| Crystal | Space group | Method | Refractive index n | Optical birefringence |
|---|---|---|---|---|
| lutetium oxybromide (LuOBr) | P4/nmm, #129 | r2SCAN, of the electrons alone, at long wavelengths | 1.962 | 0.192 |
| brannerite-type zinc metavanadate | - | r2SCAN, of the electrons alone, at long wavelengths | 2.304 | 0.269 |
| strontium gallium tantalate (Sr2GaTaO6) | I4/m, #87 | r2SCAN, of the electrons alone, at long wavelengths | 2.042 | 0.009 |
| scandium chromate (Sc2Cr3O12) | R-3, #148 | r2SCAN, of the electrons alone, at long wavelengths | 1.859 | 0.060 |
| CsNbWO6 | P212121, #19 | r2SCAN, of the electrons alone, at long wavelengths | 2.156 | 0.099 |
| Li5Nd9Ti16O48 | Pm, #6 | r2SCAN, of the electrons alone, at long wavelengths | 2.310 | 0.062 |
| sodium orthotantalate (Na3TaO4) | P2/c, #13 | r2SCAN, of the electrons alone, at long wavelengths | 1.774 | 0.142 |
| Ba3Ce2O7 | Cmc21, #36 | r2SCAN, of the electrons alone, at long wavelengths | 2.131 | 0.031 |